{"compound": "intermetallic Al2Ca", "space_group": "#227", "system": "Al randomly substituted for Ca, 5.9 per 100 lattice sites, or 18% of the Ca sites, atoms at rest, averaged over directions", "method": "PBEsol + Kubo-Greenwood", "remark": "not checked against measurements", "residual (zero-temperature) resistivity [μΩ-cm]": 32.2, "ρ_res/c (c = defect concentration) [μΩ cm per % of sites]": 5.5}
{"compound": "ZrN", "space_group": "Fm-3m", "system": "randomly placed N vacancies, 5.8 per 100 lattice sites, or 12% of the N sites, atoms at rest, averaged over directions", "method": "r2SCAN + Kubo-Greenwood on PBEsol geometries", "remark": "not checked against measurements", "residual (zero-temperature) resistivity [μΩ-cm]": 69.2, "ρ_res/c (c = defect concentration) [μΩ cm per % of sites]": 12}
{"compound": "NiSi2", "space_group": "Fm-3m", "system": "randomly placed interstitial O atoms, 5.8 per 100 lattice sites, atoms at rest, averaged over directions", "method": "LDA + Kubo-Greenwood on PBEsol geometries", "remark": "not checked against measurements; not fully relaxed", "residual (zero-temperature) resistivity [μΩ-cm]": 117, "ρ_res/c (c = defect concentration) [μΩ cm per % of sites]": 20}
{"compound": "titanium disilicide (TiSi2)", "space_group": "#63", "system": "site-exchange disorder, long-range order parameter 0.75, where 1 is ordered and 0 random, atoms at rest, averaged over directions", "method": "PBEsol + Kubo-Greenwood", "remark": "not checked against measurements", "residual (zero-temperature) resistivity [μΩ-cm]": 172}
{"compound": "ruthenium aluminide (RuAl)", "space_group": "#221", "system": "Ru randomly substituted for Al, 2.8 per 100 lattice sites, or 6% of the Al sites, atoms at rest, averaged over directions", "method": "LDA + Kubo-Greenwood on PBEsol geometries", "remark": "not checked against measurements; run without spin, though such a defect may be magnetic", "residual (zero-temperature) resistivity [μΩ-cm]": 24.5, "ρ_res/c (c = defect concentration) [μΩ cm per % of sites]": 8.7}
{"compound": "intermetallic Ru2Al3", "space_group": "#139", "system": "Ru randomly substituted for Al, 3.0 per 100 lattice sites, or 5% of the Al sites, atoms at rest, averaged over directions", "method": "r2SCAN + Kubo-Greenwood on PBEsol geometries", "remark": "not checked against measurements; over 15% unsure, as the sampled cells differ; run without spin, though such a defect may be magnetic", "residual (zero-temperature) resistivity [μΩ-cm]": 120, "ρ_res/c (c = defect concentration) [μΩ cm per % of sites]": 40}
{"compound": "tantalum monocarbide (TaC)", "space_group": "#225", "system": "Al randomly substituted for Ta, 5.8 per 100 lattice sites, or 12% of the Ta sites, atoms at rest, averaged over directions", "method": "LDA + Kubo-Greenwood on PBEsol geometries", "remark": "not checked against measurements", "residual (zero-temperature) resistivity [μΩ-cm]": 25.8, "ρ_res/c (c = defect concentration) [μΩ cm per % of sites]": 4.5}